When carbon trapped by the phosphorus vacancy in hexagonal molybdenum phosphide (space group No. 187) (nearest neighbors of C: 6 Mo) is calculated with DFT (r2SCAN), the vibrational energy ħω of C in the fixed host (lowest of three modes) is 40 meV, the vibrational energy ħω of C in the fixed host (middle of three modes) is 52 meV and the vibrational energy ħω of C in the fixed host (highest of three modes) is 52 meV.
When carbon trapped by the ruthenium vacancy in cubic Ru1 Ti1 (space group No. 221) (C coordinated by 1 Ru and 4 Ti) is calculated with DFT (r2SCAN), the vibrational energy ħω of C in the fixed host (lowest of three modes) is 64 meV, the vibrational energy ħω of C in the fixed host (middle of three modes) is 76 meV and the vibrational energy ħω of C in the fixed host (highest of three modes) is 76 meV.
When C migration by the interstitial mechanism in Re (space group P63/mmc) (at the highest saddle for diffusion within the (001) plane, C next to 4 Re) is calculated with DFT (r2SCAN), the vibrational energy ħω of C in the fixed host (lower of two modes across the path) is 37 meV and the vibrational energy ħω of C in the fixed host (higher of two modes across the path) is 135 meV.
We ran DFT (r2SCAN) on the C interstitial (C_i) in cubic Al1 Mo3 (space group No. 223) (energetically preferred site, C with 4 Mo and 2 Al neighbors) and found that its vibrational energy ħω of C in the fixed host (lowest of three modes) is 38 meV, its vibrational energy ħω of C in the fixed host (middle of three modes) is 41 meV and its vibrational energy ħω of C in the fixed host (highest of three modes) is 125 meV.